DFT results

At the GGA-PBEsol level, the (100) surface of La5FeAg2 (space group Pbam) (9.1 Å film) shows a ⟨dNN⟩ of 2.772 Å, a vertical distance between the film's topmost and bottommost nuclei of 7.537 Å and a shortest interatomic distance of 2.337 Å.
According to GGA-PBEsol, the (001) surface of PbSnSe2 (space group P4/nmm) (12.1 Å film) has a ⟨dNN⟩ of 2.815 Å, a vertical distance between the film's topmost and bottommost nuclei of 8.844 Å and a shortest interatomic distance of 2.790 Å.
At the r²SCAN level, CoNi₂Al₄(0001) surface (space group No. 166) (12.9 Å film) shows a ⟨dNN⟩ of 2.422 Å, a vertical distance between the film's topmost and bottommost nuclei of 11.30 Å and a shortest interatomic distance of 2.401 Å.
According to r2SCAN+rVV10, a 2D slab of NiCO₅ (space group No. 1) (1 layer) has a ⟨dNN⟩ of 1.357 Å, a geometric thickness (center to center of the outermost atoms) of 3.690 Å, a lattice parameter a of 3.092 Å and a lattice constant b of 4.421 Å.
At the HSE level, Ca₃Ag₂F₈(001) surface (space group No. 10) (9.6 Å film) shows a ⟨dNN⟩ of 2.268 Å, a vertical distance between the film's topmost and bottommost nuclei of 8.538 Å and a shortest interatomic distance of 2.219 Å.
According to r2SCAN+D3(BJ), a 2D slab of TaWS₃Se (space group No. 8) (3 layers) has a ⟨dNN⟩ of 2.442 Å, a geometric thickness (center to center of the outermost atoms) of 15.65 Å and an average interlayer spacing of 6.195 Å.
According to r²SCAN, La₄CoTe₂(100) surface (space group No. 139) (7.3 Å film) has a ⟨dNN⟩ of 2.897 Å, a vertical distance between the film's topmost and bottommost nuclei of 5.646 Å and a shortest interatomic distance of 2.392 Å.
According to GGA-PBEsol, Hf₂CrIn(110) surface (space group No. 123) (9.2 Å film) has a ⟨dNN⟩ of 2.744 Å and a vertical distance between the film's topmost and bottommost nuclei of 7.278 Å.
At the HSE level, KTlCdSnTe₄(010) surface (space group No. 23) (12.6 Å film) shows a ⟨dNN⟩ of 2.977 Å, a vertical distance between the film's topmost and bottommost nuclei of 11.66 Å and a shortest interatomic distance of 2.748 Å.
At the GGA-PBEsol level, a (101) film of Nb2Co (about 10 Å thick, with Ni for the outermost Co) shows a ⟨dNN⟩ of 2.489 Å, a geometric thickness (center to center of the outermost atoms) of 7.954 Å and a nearest-neighbour separation between a substitutional atom and the host film of 2.464 Å.
At the GGA-PBEsol level, a (001) film of GeTe2 (about 12 Å thick, with S for the outermost Te) shows a ⟨dNN⟩ of 2.476 Å, a geometric thickness (center to center of the outermost atoms) of 9.095 Å and a nearest-neighbour separation between a substitutional atom and the host film of 2.257 Å.
At the r²SCAN level, the (010) surface of TiRu6Al5 (space group Cmmm) (19.0 Å film) shows a ⟨dNN⟩ of 2.573 Å, a vertical distance between the film's topmost and bottommost nuclei of 16.90 Å and a shortest interatomic distance of 2.550 Å.
At the r²SCAN level, NbW₂Mo₄(100) surface (space group No. 69) (6.3 Å film) shows a ⟨dNN⟩ of 2.560 Å, a vertical distance between the film's topmost and bottommost nuclei of 4.838 Å and a shortest interatomic distance of 2.496 Å.
At the GGA-PBEsol level, the (010) surface of RuCo4Ni (space group Amm2) (5.0 Å film) shows a ⟨dNN⟩ of 2.373 Å, a vertical distance between the film's topmost and bottommost nuclei of 3.607 Å and a shortest interatomic distance of 2.344 Å.
At the r²SCAN level, HfPdSi₂(010) surface (space group No. 26) (20.9 Å film) shows a ⟨dNN⟩ of 2.545 Å, a vertical distance between the film's topmost and bottommost nuclei of 19.86 Å and a shortest interatomic distance of 2.448 Å.
At the r²SCAN level, Sc₃RhNi₂(110) surface (space group No. 123) (6.6 Å film) shows a ⟨dNN⟩ of 2.653 Å, a vertical distance between the film's topmost and bottommost nuclei of 4.591 Å and a shortest interatomic distance of 2.543 Å.